DFT results

Calculations on Sr2GaSbO6 (Fm-3m) (-1% biaxial strain in the (110) plane) with rSCAN yield a directionally averaged hole effective mass (harmonic mean) of 0.982 m₀.
Calculations on ordered Ge0.2Si0.8C (P3m1) with DFT-PBE yield a directionally averaged hole effective mass (harmonic mean) of 0.559 m₀.
With GLLB-SC, we obtain for ordered BaHf0.25Zr0.75O3 (Im-3m) (+2% isotropic strain within the (001) plane) (remark: doubtful) a directionally averaged hole effective mass (harmonic mean) of 1.548 m₀.
Calculations on germanium(IV) nitride (Ge3N4) (I-43d) (ε_[110] = -1.2%, uniaxial) with DFT-PBEsol (remark: doubtful) yield a directionally averaged hole effective mass (harmonic mean) of 1.483 m₀.
With rev-vdW-DF2, we obtain for Ga2BP3 (P3m1) a directionally averaged hole effective mass (harmonic mean) of 0.240 m₀.
With PBE+D3(BJ), we obtain for Sn3S2Se4 (Cm) a directionally averaged hole effective mass (harmonic mean) of 1.087 m₀ and a total energy minus that of the C2/m configuration in which 56% of pairs are unlike of 2.875 meV per atom.
With DFT-PBEsol, we obtain for ordered Hg0.5Zn0.5S (R3m) a directionally averaged hole effective mass (harmonic mean) of 0.146 m₀.
With DFT (LDA), we obtain for HfSiC2 (P6_3mc) a directionally averaged hole effective mass (harmonic mean) of 1.128 m₀.
With DFT-r2SCAN, we obtain for the scandium lutetium aluminum oxide ScLuAl2O6 (P-3m1) a directionally averaged hole effective mass (harmonic mean) of 1.112 m₀.
Calculations on ordered Mg0.5Cd0.5S0.75Se0.25 (P3m1) with DFT-PBEsol yield a directionally averaged hole effective mass (harmonic mean) of 0.400 m₀.
Calculations on cubic perovskite cesium calcium fluoride (Pm-3m) (under biaxial strain of +3% in the (001) plane, other dimensions fixed) with DFT-PBE (remark: doubtful) yield a directionally averaged hole effective mass (harmonic mean) of 3.889 m₀.
With DFT-PBE, we obtain for ordered Ge0.125Si0.875C (P3m1) a directionally averaged hole effective mass (harmonic mean) of 0.617 m₀.
With DFT-PBE, we obtain for the scandium gallium aluminum nitride ScGaAlN3 (P3m1) a directionally averaged hole effective mass (harmonic mean) of 0.680 m₀, a G_VRH of 128.9 GPa, a VRH Young's modulus of 322.2 GPa, a c11 of 440.1 GPa and a c12 of 122.6 GPa.
Calculations on the scandium gallium oxide Sc3GaO6 (R3) (under 20 GPa pressure) with DFT-PBEsol yield a directionally averaged hole effective mass (harmonic mean) of 1.038 m₀.
Calculations on PbSi2N4 (Imma) with GLLB-SC yield a directionally averaged hole effective mass (harmonic mean) of 0.639 m₀.
With DFT-PBEsol, we obtain for Sc2InAl3Mg3O12 (Cm) (+1% isotropic strain within the (001) plane) (remark: doubtful) a directionally averaged hole effective mass (harmonic mean) of 2.311 m₀.